Compound; Symmetry; System; Theory; Result; experiment
Sr5Sn2Ge; I4/mcm; -; r²SCAN; "crystal density 4.25 g/cm^3; energy relative to competing phases 78 meV/atom; energy of cohesion 3.09 eV per atom; N(E_F) 0.47 per eV per atom"; -
Lu8Cu4Mn3FeO20; Pm; -; r2SCAN+U; "crystal density 7.71 g/cm^3; energy relative to competing phases 21 meV/atom"; -
TaAs; P6_3/mmc; -; r²SCAN; "crystal density 12.11 g/cm^3; energy of cohesion 5.61 eV per atom; N(E_F) 0.165 per eV per atom"; -
HfSnF8; Cmmm; -; r²SCAN; "crystal density 5.69 g/cm^3; energy relative to competing phases 65 meV/atom; energy of cohesion 4.95 eV per atom"; -
NiAs-type VS; -; non-spin-polarized; r²SCAN; "crystal density 5.21 g/cm^3; energy of cohesion 4.82 eV per atom; N(E_F) 0.73 per eV per atom"; VS (hexagonal, P63/mmc): density 4.89 g/cm³ (theoretical density)
K2O; Pnma; -; r²SCAN; "crystal density 2.64 g/cm^3; energy relative to competing phases 28 meV/atom; energy of cohesion 2.65 eV per atom"; "K2O (Fm-3m): cohesive energy 2.73 eV per atom (atomization enthalpy at 298 K, from measured heats, thermochemical cycle); K2O (cubic, Fm-3m): density 2.32 g/cm³ (298 K)"
Mn3Ir; Cmcm; -; r²SCAN; "crystal density 10.56 g/cm^3; energy relative to competing phases 9 meV/atom; energy of cohesion 4.56 eV per atom; N(E_F) 0.43 per eV per atom"; Mn3Ir (L12 (AuCu3 type), Pm-3m): density 11070 kg/m³
Re9Os9B2; Pmm2; -; r²SCAN; "crystal density 20.90 g/cm^3; energy relative to competing phases 31 meV/atom; energy of cohesion 7.68 eV per atom; N(E_F) 0.49 per eV per atom"; -
GeIr2O7; C222_1; -; r2SCAN+rVV10; "crystal density 8.97 g/cm^3; energy relative to competing phases 48 meV/atom; energy of cohesion 5.04 eV per atom; N(E_F) 0.35 per eV per atom"; -
Mn2NiAu; I4/mmm; -; r²SCAN; "crystal density 10.57 g/cm^3; energy relative to competing phases 99 meV/atom; energy of cohesion 3.85 eV per atom; N(E_F) 0.30 per eV per atom"; -
SrRh2Se4; Pca2_1; -; r²SCAN; "crystal density 6.52 g/cm^3; energy relative to competing phases 41 meV/atom; energy of cohesion 4.26 eV per atom; N(E_F) 0.03 per eV per atom"; -
Bi2Sn3Te6; R-3m; -; r2SCAN+rVV10; "crystal density 6.91 g/cm^3; energy relative to competing phases 23 meV/atom; energy of cohesion 3.00 eV per atom; N(E_F) 0.04 per eV per atom"; -
Ni3Pd5Ag; I4mm; -; r²SCAN; "crystal density 10.89 g/cm^3; energy relative to competing phases 24 meV/atom; energy of cohesion 4.15 eV per atom; N(E_F) 0.70 per eV per atom"; -
V(AsO4)F; Cm; -; r2SCAN+U+rVV10; "crystal density 3.21 g/cm^3; energy relative to competing phases 167 meV/atom"; -
Cu2PtSi; Cmcm; -; r²SCAN; "crystal density 11.19 g/cm^3; energy relative to competing phases 79 meV/atom; energy of cohesion 4.80 eV per atom; N(E_F) 0.16 per eV per atom"; -
NiInC; I4/mmm; -; r²SCAN; "crystal density 6.34 g/cm^3; energy relative to competing phases 413 meV/atom; energy of cohesion 4.62 eV per atom; N(E_F) 0.52 per eV per atom"; -
AgZn2F6; P2_1/c; -; r²SCAN; "crystal density 5.19 g/cm^3; energy of cohesion 3.37 eV per atom"; -
Fe3Cu5; I4/mmm; -; r²SCAN; "crystal density 8.52 g/cm^3; energy relative to competing phases 170 meV/atom; energy of cohesion 4.01 eV per atom; N(E_F) 0.52 per eV per atom"; -
ordered InAs0.8P0.2; P-4m2; -; r2SCAN+rVV10; "crystal density 5.45 g/cm^3; energy relative to competing phases 2 meV/atom; energy of cohesion 3.26 eV per atom"; -
Sr2MoO5; P212121; -; r²SCAN; "crystal density 4.82 g/cm^3; energy relative to competing phases -8 meV/atom; energy of cohesion 5.77 eV per atom"; -
Fe5Co4Ge; R-3m; -; r²SCAN; "crystal density 8.52 g/cm^3; energy relative to competing phases 8 meV/atom; energy of cohesion 4.79 eV per atom; N(E_F) 0.24 per eV per atom"; -
ZnGaMoO4; P4_322; -; r²SCAN; "crystal density 6.50 g/cm^3; energy of cohesion 4.91 eV per atom"; -
Ta2MnCo5B2; P4/mbm; -; r²SCAN; "crystal density 11.16 g/cm^3; energy relative to competing phases 21 meV/atom; energy of cohesion 5.91 eV per atom; N(E_F) 0.35 per eV per atom"; -
YTiAsO6; P312; -; r2SCAN+U+rVV10; crystal density 4.92 g/cm^3; -
Fe3O4; P2_1/m; -; r2SCAN+U; crystal density 5.02 g/cm^3; Fe3O4 (magnetite, Fd-3m): density 5.17 g/cm³ (specific gravity)
La2NiO5; P21/c; -; r²SCAN; "crystal density 6.99 g/cm^3; energy relative to competing phases 36 meV/atom; energy of cohesion 6.04 eV per atom"; -
La12Cu5Si3BSe12S16; P1; -; rev-vdW-DF2; "crystal density 5.22 g/cm^3; energy relative to competing phases 25 meV/atom"; -
ilmenite-type MgGeO3; R-3; -; r²SCAN; "crystal density 4.96 g/cm^3; energy relative to competing phases 9 meV/atom; energy of cohesion 5.16 eV per atom"; density 4.97 g/cm³ (ilmenite)
Hf7VPd8InSn7; F-43m; -; r²SCAN; "crystal density 10.27 g/cm^3; energy relative to competing phases 65 meV/atom; energy of cohesion 5.13 eV per atom"; -
BaCoN; Pnma; -; r²SCAN; "crystal density 5.62 g/cm^3; energy relative to competing phases -71 meV/atom; energy of cohesion 4.40 eV per atom"; -
MnCrF7; C2; -; r2SCAN+U+rVV10; "crystal density 3.77 g/cm^3; energy relative to competing phases 30 meV/atom"; -
GeO2; C2/m; -; r²SCAN; "crystal density 4.70 g/cm^3; energy relative to competing phases 90 meV/atom; energy of cohesion 4.91 eV per atom"; "GeO2 (phase not stated): density 4.25 g/cm³; GeO2 (tetragonal, P42/mnm): cohesive energy 4.9919 eV per atom (0 K)"